DFT results

crystal; space group; method; shear modulus [GPa]; Young's modulus [GPa]; Poisson ratio; density [g/cm³]; hydrostatic bulk modulus [GPa]; universal anisotropy index
La2PtSn4; No. 38; r²SCAN; 33.3; 85.9; 0.29; 8.19; 67.3; 0.42
GeRh2Y2; No. 15; r²SCAN; 34.0; 92.6; 0.36; 7.65; 113; 0.98